Calculated properties

trigonal K<sub>2</sub>BaMnBr<sub>6</sub> [P-3m1, no. 164] was studied in HSE06, where its calculated band gap equals 4.12 eV.
Within PBEsol, tetragonal AgZn<sub>2</sub>InO<sub>4</sub> [I-42m, no. 121] (under uniaxial strain of -3% in the [110] direction, other dimensions fixed) is found to have an energy relative to the unstrained cell of 6.230 meV/atom and a uniaxial stress, positive in tension of -4.917 GPa.
LaRh2Si2N [I4/mmm] (+4.5% biaxial strain in the (100) plane) was studied in r2SCAN, where its calculated band gap equals 0.00 eV.
Within PBEsol, K2CuAuO4 [Amm2] is found to have a mean electron effective mass of 1.39 m_e.
B1 SrO (uniaxially strained by -1.6% along [111]) was studied in PBEsol, where its lowest optical phonon at the zone centre (negative if imaginary) equals 209.0 cm⁻¹, its mean electronic relative permittivity equals 3.891, its long-wavelength refractive index (mean over directions) equals 1.973 and its birefringence (extraordinary less ordinary index) equals -0.008. Experimentally, unstrained SrO (Fm-3m) has a refractive index of 1.802 (long-wavelength limit, n infinity). Experimentally, unstrained SrO (NaCl type, Fm-3m) has an electronic permittivity of 3.31.
Within PET-OMat-S (machine-learned potential), monoclinic ordered Ag<sub>2</sub>CdSiSe<sub>0.5</sub>S<sub>3.5</sub> [Pm, no. 6] is found to have a formation energy of -0.45 eV/atom.
Within PBEsol, trigonal NbWTiC<sub>3</sub> [P3m1, no. 156] (cell parameters taken from NbWSiC<sub>3</sub>) (remark: without LO-TO splitting) is found to have a highest zone-center phonon frequency of 756 cm-1.
rhombohedral AuSiAs [R3m, no. 160] was studied in PBEsol, where its elastic constant C13 equals 39.93 GPa, its elastic constant C33 equals 320.8 GPa, its elastic constant C44 equals 12.02 GPa and its Poisson's ratio (Hill average) equals 0.309.
Within LDA, 1T-VSe<sub>2</sub> [P-3m1, no. 164] ((0001) biaxial strain, ε = -1.6%) (remark: doubtful) is found to have an energy relative to the unstrained cell of 5.457 meV/atom and a mean in-plane stress, positive in tension of -2.984 GPa.
Within HSE06, rhombohedral In<sub>4</sub>C<sub>3</sub> [R-3m, no. 166] is found to have a formation energy of 0.97 eV/atom.
trigonal SrCa<sub>2</sub>F<sub>6</sub> [P-31m, no. 162] was studied in HSE06, where its lattice constant a equals 5.951 Å, its lattice constant c equals 5.012 Å, its density equals 3.044 g/cm³, its mean distance to the nearest neighbour equals 2.284 Å, its shortest distance from F to its first shell of neighbours equals 2.262 Å and its longest distance from F to its first shell of neighbours equals 2.457 Å.
trigonal ordered Ga<sub>0.5</sub>Al<sub>0.5</sub>As<sub>0.5</sub>Sb<sub>0.5</sub> [P3m1, no. 156] was studied in LDA (remark: without LO-TO splitting), where its highest zone-center phonon frequency equals 330 cm-1.
tetragonal TaCu<sub>2</sub>Al<sub>3</sub> [P4/mmm, no. 123] was studied in vdW-DF2, where its density of states within about 0.2 eV of the Fermi level equals 0.434 states/eV per atom.
CdAl2S4 [I4/m] was studied in HSE06, where its formation energy equals -1.04 eV/atom.
Within LDA, tetragonal WRh [P4/nmm, no. 129] (cell parameters taken from WAg) is found to have a density of states within about 0.2 eV of the Fermi level of 0.979 states/eV per atom.
Within PET-OMat-S (machine-learned potential), wolframite-type InTaO<sub>4</sub> is found to have a lowest optical phonon at the zone centre (negative if imaginary) of 102.9 cm⁻¹.